Calculated properties

When a B substitutional on Si complexed with the H interstitial in hafnon (HfSiO4) (charge -1, spin 1/2, about C1 symmetry, nucleus: H with 1 O at 0.97 Å, part of the defect, 2.1 Å from the atom with the most spin) is calculated with HSE06 (remark: this charge is never the stable one), the ¹H HFC Axx (principal value of smallest magnitude) is -1.98 MHz, the ¹H principal hyperfine coupling constant (intermediate in magnitude) is -2.96 MHz and the strongest principal component of the ¹H hyperfine interaction is 4.89 MHz.